Computed values

tetragonal NaLiCdTiO4 (space group No. 82), ε_biax = -3% in the (001) plane by PBEsol => strain energy per atom 3.859 meV per atom, direction-averaged in-plane stress σip (positive for tension) -1.622 GPa
orthorhombic MgZnO2 (magnesium zinc oxide) (space group No. 65), ε_biax = +0.75% in the (001) plane by rigid-ion Morse (force field) => strain energy per atom 0.415 meV per atom, direction-averaged in-plane stress σip (positive for tension) 0.747 GPa
Pb3Sn2SeTe4 (space group R-3m), +1.6% biaxial strain in the (11-20) plane by r²SCAN => strain energy per atom 4.464 meV per atom, direction-averaged in-plane stress σip (positive for tension) 1.328 GPa
trigonal NaLi2AcP2 (sodium lithium actinium phosphide) (space group No. 164), ε_biax = -3% in the (0001) plane by r²SCAN => strain energy per atom 15.15 meV per atom, direction-averaged in-plane stress σip (positive for tension) -4.158 GPa
tetragonal Cd2Hg2ZnS5 (cadmium mercury zinc sulfide) (space group No. 119), (001)-plane biaxial strain: -1.5%, cell clamped out of plane by PET-OMat-S (machine-learned potential) => strain energy per atom 4.172 meV per atom, direction-averaged in-plane stress σip (positive for tension) -1.829 GPa
triclinic K3ZnF6 (potassium zinc fluoride) (space group No. 2), ε_biax = -1.5% in the (001) plane by r²SCAN => strain energy per atom 0.621 meV per atom, direction-averaged in-plane stress σip (positive for tension) -0.476 GPa
Cu2CdSiS4 (space group Pmn21), -1.5% uniaxial strain along [010] by SevenNet-0 (machine-learned potential) => strain energy per atom 0.809 meV per atom, longitudinal stress in uniaxial tension (+) or compression (−) -0.885 GPa
wurtzite magnesium selenide, ε_biax = -1% in the (0001) plane by r2SCAN+D3(BJ)-ATM => strain energy per atom 1.407 meV per atom, direction-averaged in-plane stress σip (positive for tension) -0.873 GPa